Simulation summary

Br6 Ca1 Cd1 Rb2 (P2₁/c) | r2SCAN+SOC | valence spin splitting: 0.00 meV | valence spin splitting coefficient α: 0.00 eV Å | conduction spin splitting: 0.00 meV | conduction spin splitting coefficient α: 0.00 eV Å
B14 Be1 Mg1 (Imma) | r2SCAN+SOC | valence spin splitting: 0.00 meV | valence spin splitting coefficient α: 0.00 eV Å | conduction spin splitting: 0.00 meV | conduction spin splitting coefficient α: 0.00 eV Å
MgTi2O5 (Cmc21) | r2SCAN+SOC | valence spin splitting: 0.00 meV | conduction spin splitting: 0.00 meV
Au1 Cu3 S2 (R3̄m) | r2SCAN+SOC | valence spin splitting: 0.00 meV | valence spin splitting coefficient α: 0.00 eV Å | conduction spin splitting: 0.00 meV | conduction spin splitting coefficient α: 0.00 eV Å
Ga1 O5 Sc1 Sr2 (Ima2) | r2SCAN+SOC | valence spin splitting: 0.00 meV | conduction spin splitting: 0.00 meV
Sr6Ta2O11 (P1) | r2SCAN+SOC | valence spin splitting: 0.00 meV | conduction spin splitting: 0.00 meV
ordered Rb₀.₅K₀.₅CdP (P3̄m1) | r2SCAN+SOC | valence spin splitting: 0.00 meV | valence spin splitting coefficient α: 0.00 eV Å | conduction spin splitting: 0.00 meV | conduction spin splitting coefficient α: 0.00 eV Å
NbAsO4 (P21) | r2SCAN+SOC | valence spin splitting: 0.00 meV | conduction spin splitting: 24 meV | conduction spin splitting coefficient α: 0.10 eV Å
Ca1 Cs4 F12 Pb3 (Im3̄m) | r2SCAN+SOC | valence spin splitting: 0.00 meV | valence spin splitting coefficient α: 0.00 eV Å | conduction spin splitting: 0.00 meV | conduction spin splitting coefficient α: 0.00 eV Å
H2 K1 P1 S4 (I222) | r2SCAN+SOC | valence spin splitting: 0.00 meV | conduction spin splitting: 0.00 meV
As1 Ba1 Cs1 (Pnma) | r2SCAN+SOC | valence spin splitting: 0.00 meV | valence spin splitting coefficient α: 0.00 eV Å | conduction spin splitting: 0.00 meV | conduction spin splitting coefficient α: 0.00 eV Å
K1 Na1 O4 Os1 (I4̄) | r2SCAN+SOC | valence spin splitting: 48 meV | conduction spin splitting: 27 meV | conduction spin splitting coefficient α: 0.19 eV Å
Ba3 H5 I1 (Cmcm) | r2SCAN+SOC | valence spin splitting: 0.00 meV | valence spin splitting coefficient α: 0.00 eV Å | conduction spin splitting: 0.00 meV | conduction spin splitting coefficient α: 0.00 eV Å
YBO3 (Ama2) | r2SCAN+SOC | valence spin splitting: 0.00 meV | conduction spin splitting: 0.00 meV
H2 Rb1 S2 Tl1 (I4/m) | r2SCAN+SOC | valence spin splitting: 0.00 meV | valence spin splitting coefficient α: 0.00 eV Å | conduction spin splitting: 0.00 meV | conduction spin splitting coefficient α: 0.00 eV Å
Cu2 Hf1 Li2 S4 (C2/m) | r2SCAN+SOC | valence spin splitting: 0.00 meV | valence spin splitting coefficient α: 0.00 eV Å | conduction spin splitting: 0.00 meV | conduction spin splitting coefficient α: 0.00 eV Å